| Crystal | Symmetry | System | Method | Remark | Result |
|---|---|---|---|---|---|
| orthorhombic KScSn2O6 | Amm2, No. 38 | - | DFT (PBEsol) | - | direction-averaged hole mass mh (harmonic mean) 1.562 m₀ |
| Mn3S2Se | I-4m2 | no spin | DFT (PBE) | - | theoretical band-gap energy 0.00 eV |
| hexagonal WCrP2I2 | P-6m2, No. 187 | cell parameters taken from WMoP2I2 | rev-vdW-DF2 | doubtful | mean distance to the closest neighbouring atom 2.570 Å; average nearest-neighbor distance at the 6-coordinate Cr site 2.310 Å |
| MoVS4 | P-6m2 | at 2 GPa | vdW-DF-cx | - | magnetic moment per atom 0.11 μB per atom |
| tetragonal ordered CuGa1.5Al1.5 | P-4m2, No. 115 | - | DFT (PBE) | - | theoretical band-gap energy 0.00 eV |
| WZrS4 | - | 2D form | DFT (PBE) | - | lattice parameter a 3.337 Å; b-axis lattice constant 5.924 Å; mean distance to the closest neighbouring atom 2.459 Å; height difference Δz between the highest and lowest atoms 3.209 Å; shortest S–neighbor distance in the first coordination shell 2.442 Å; distance from S to its farthest first-shell neighbor 2.626 Å |
| orthorhombic Nb3WO8 | Cmmm, No. 65 | at p = 3 GPa | r2SCAN meta-GGA | - | atomic volume 11.5 Å³ per atom |
| orthorhombic ordered Sn2.25Ge0.75O4 | C222, No. 21 | - | PBE0 | - | theoretical band-gap energy 2.92 eV |